DFT-r2SCAN gives a neutral C interstitial in AlB2-type YB2 (space group P6/mmm) (under -1% of biaxial strain in the (0001) plane, 36-atom cell) a density of states within about 0.4 eV of the Fermi energy of 0.278 states/eV per atom.

DFT-PBE gives a (010)-oriented ordered NbAs0.5P0.5 surface (space group Imm2) (3.4 Å film) a valence band maximum below the vacuum level of 4.85 eV.

LAK gives TaFe2 (space group Fd-3m) a density of states within about 0.4 eV of the Fermi energy of 0.810 states/eV per atom, a degree of spin polarisation around EF of 36.06 % and a largest local spin magnetic moment μ_spin of 2.375 μ_B.

DFT-PBEsol gives a thin film exposing the (0001) face of vanadium disilicide (about 11 Å thick, with Ti for the outermost V) (remark: doubtful) a density of states within about 0.2 eV of the Fermi energy of 0.749 states/eV per atom.